{"compound": "β-gallium oxide", "system": "defect pair of an interstitial H atom and a N-for-O substitution, on the O site with 3 Ga neighbours at a mean 1.87 Å, net spin 0 μB at charge +2 and 1 μB at charge +1, in a metastable form at charge +1", "method": "HISS", "remark": "a lower electronic state was found; one charge is never the lowest (negative U); the pair isn't bound at some charges; the host also self-traps holes; such barriers missed their lab check, and real ones can be far lower", "classical capture barrier from the configuration-coordinate curves (hole capture at charge +1) [eV]": 0.21}
{"compound": "m-hafnium oxide", "system": "defect pair of a Lu-for-Hf substitution and a F-for-O substitution, on the O site with 3 Hf neighbours at a mean 2.08 Å, net spin 0 μB at charge 0 and 1 μB at charge -1", "method": "r²SCAN", "remark": "depends on the cell's size; one charge would lose its carrier to a band; from an extrapolated curve; such barriers missed their lab check, and real ones can be far lower", "classical capture barrier from the configuration-coordinate curves (electron capture at charge 0) [eV]": 0.23}
{"compound": "aluminum nitride", "system": "P-for-N substitution, net spin 1 μB at charge +1 and 0 μB at charge 0", "method": "HSE", "remark": "from an extrapolated curve; such barriers missed their lab check, and real ones can be far lower", "classical capture barrier from the configuration-coordinate curves (hole capture at charge 0) [eV]": 0.03}
{"compound": "rutile germanium dioxide", "system": "Sc-for-Ge substitution, net spin 1 μB at charge 0 and 0 μB at charge -1", "method": "DD-r2SCAN", "remark": "the carrier changes its orbital on the way; such barriers missed their lab check, and real ones can be far lower", "classical capture barrier from the configuration-coordinate curves (electron capture at charge 0) [eV]": 1.18}
{"compound": "3C-silicon carbide", "space_group": "F-43m", "system": "Sc-for-Si substitution, net spin 1 μB at charge 0 and 0 μB at charge -1", "method": "DD-r2SCAN", "remark": "such barriers missed their lab check, and real ones can be far lower", "classical capture barrier from the configuration-coordinate curves (electron capture at charge 0) [eV]": 0.91, "Marcus capture barrier (electron capture at charge 0) [eV]": 1.02, "Marcus capture barrier (hole capture at charge -1) [eV]": 0.03}
{"compound": "bixbyite indium oxide", "space_group": "Ia-3", "system": "defect pair of an interstitial H atom and a Zn-for-In substitution, on the In site with 6 O neighbours at a mean 2.19 Å, net spin 1 μB at charge +1 and 0 μB at charge 0, in a metastable form at charge +1", "method": "HSE", "remark": "such barriers missed their lab check, and real ones can be far lower", "classical capture barrier from the configuration-coordinate curves (electron capture at charge +1) [eV]": 0.95}
{"compound": "A-lanthanum oxide", "system": "Sb-for-La substitution, net spin 0 μB at charge 0 and 1 μB at charge -1", "method": "DD-r2SCAN", "remark": "one charge is never the lowest (negative U); from an extrapolated curve; such barriers missed their lab check, and real ones can be far lower", "classical capture barrier from the configuration-coordinate curves (electron capture at charge 0) [eV]": 0.19, "Marcus capture barrier (electron capture at charge 0) [eV]": 0.14}
{"compound": "monoclinic zirconia", "space_group": "P21/c", "system": "Pd-for-Zr substitution, net spin 0 μB at charge -2 and 1 μB at charge -3", "method": "HSE", "remark": "the host also self-traps holes; such barriers missed their lab check, and real ones can be far lower", "classical capture barrier from the configuration-coordinate curves (hole capture at charge -3) [eV]": 1.86, "Marcus capture barrier (hole capture at charge -3) [eV]": 1.66}
{"compound": "anatase TiO2", "space_group": "I41/amd", "system": "N on O's site, net spin 1 μB at charge +6 and 0 μB at charge +5, in a metastable form at charge +6", "method": "DD-r2SCAN", "remark": "it has rearranged away from the named sites; one charge is never the lowest (negative U); an unsure charge correction; the carrier changes its orbital on the way; from an extrapolated curve; such barriers missed their lab check, and real ones can be far lower", "classical capture barrier from the configuration-coordinate curves (electron capture at charge +6) [eV]": 0.54, "Marcus capture barrier (electron capture at charge +6) [eV]": 0.88}
{"compound": "alpha-alumina", "space_group": "R-3c", "system": "defect pair of an O monovacancy and a N-for-O substitution, net spin 0 μB at charge +3 and 1 μB at charge +2, in a metastable form at charge +2", "method": "DD-r2SCAN", "remark": "it has rearranged away from the named sites; a lower electronic state was found; one vibration describes it poorly; such barriers missed their lab check, and real ones can be far lower", "classical capture barrier from the configuration-coordinate curves (hole capture at charge +2) [eV]": 0.45, "Marcus capture barrier (hole capture at charge +2) [eV]": 0.22}
{"compound": "disilicon dinitride oxide", "space_group": "Cmc21", "system": "Mn-for-Si substitution, net spin 4 μB at charge -1 and 5 μB at charge -2", "method": "HSE", "remark": "such barriers missed their lab check, and real ones can be far lower", "classical capture barrier from the configuration-coordinate curves (electron capture at charge -1) [eV]": 0.81, "Marcus capture barrier (electron capture at charge -1) [eV]": 0.71, "Marcus capture barrier (hole capture at charge -2) [eV]": 1.75}
{"compound": "HfZrO4", "space_group": "Pc", "system": "N on O's site, on the O site with 2 Hf + 2 Zr neighbours at a mean 2.19 Å, net spin 1 μB at charge 0 and 0 μB at charge -1, in a metastable form at charge 0", "method": "HSE", "remark": "one charge is never the lowest (negative U); the host also self-traps holes; from an extrapolated curve; such barriers missed their lab check, and real ones can be far lower", "classical capture barrier from the configuration-coordinate curves (hole capture at charge -1) [eV]": 0.04}
{"compound": "gallium nitride", "system": "defect pair of a Fe-for-Ga substitution and an Al-for-Ga substitution, net spin 5 μB at charge 0 and 4 μB at charge -1", "method": "HSE", "remark": "such barriers missed their lab check, and real ones can be far lower", "classical capture barrier from the configuration-coordinate curves (electron capture at charge 0) [eV]": 0.00, "Marcus capture barrier (electron capture at charge 0) [eV]": 0.00, "classical capture barrier from the configuration-coordinate curves (hole capture at charge -1) [eV]": 2.09, "Marcus capture barrier (hole capture at charge -1) [eV]": 2.09}
{"compound": "silicon", "system": "defect pair of substitutional Zn and substitutional Sn, net spin 1 μB at charge -1 and 0 μB at charge -2", "method": "HISS", "remark": "such barriers missed their lab check, and real ones can be far lower", "classical capture barrier from the configuration-coordinate curves (electron capture at charge -1) [eV]": 0.03, "Marcus capture barrier (electron capture at charge -1) [eV]": 0.03, "Marcus capture barrier (hole capture at charge -2) [eV]": 1.42}
{"compound": "IGZO", "space_group": "P2/m", "system": "defect pair of a Sn-for-In substitution and a N-for-O substitution, with its cations ordered, on the In site with 6 O neighbours at a mean 2.19 Å and the O site with 1 Ga + 3 In neighbours at a mean 2.15 Å, net spin 1 μB at charge +3 and 2 μB at charge +2, in a metastable form at charge +2", "method": "DD-r2SCAN", "remark": "it has rearranged away from the named sites; one charge is never the lowest (negative U); the pair isn't bound at some charges; one vibration describes it poorly; such barriers missed their lab check, and real ones can be far lower", "classical capture barrier from the configuration-coordinate curves (hole capture at charge +2) [eV]": 1.26}
{"compound": "cubic boron arsenide", "system": "Cu-for-B substitution, net spin 1 μB at charge -1 and 0 μB at charge -2", "method": "HSE", "remark": "from an extrapolated curve; such barriers missed their lab check, and real ones can be far lower", "classical capture barrier from the configuration-coordinate curves (hole capture at charge -2) [eV]": 1.82}
{"compound": "beta-silicon nitride", "system": "C-for-Si substitution, net spin 0 μB at charge -2 and 1 μB at charge -3", "method": "r²SCAN", "remark": "one charge is never the lowest (negative U); one vibration describes it poorly; such barriers missed their lab check, and real ones can be far lower", "classical capture barrier from the configuration-coordinate curves (electron capture at charge -2) [eV]": 0.92}